compound	system	method	remark	result	expt.
perovskite TaSrO₂N	(001)-oriented surface	r2SCAN meta-GGA	-	surface energy 1.21 J/m2	-
Fm-3m Au(110) on R-3c Al2O3(01-12), fit 2	-	r2SCAN+rVV10 with HSE06 band edges	this method failed a lab check: a barrier's change between two metals on one substrate	electron barrier 4.25 eV; hole barrier 3.95 eV	Au on Al2O3 (amorphous): Schottky barrier for electrons 4.1 eV (ALD film on (100) Si, not crystallized, internal photoemission)
junction between In₀.₅Al₀.₁₈₇₅Ga₀.₃₁₂₅As and InP, coherently strained to (001)-oriented InP	-	HSE06 + spin-orbit coupling	-	electron barrier from the first layer into the second 0.111 eV; hole barrier from the first layer into the second 0.343 eV; theoretical first layer's gap 0.931 eV; theoretical second layer's gap 1.38 eV	-
P63/mmc Al5C3N(0001) on P63mc ZnO(0001)A	-	r2SCAN+rVV10 with HSE06 band edges	-	valence offset (film less substrate) 1.67 eV; conduction offset (film less substrate) 1.45 eV	-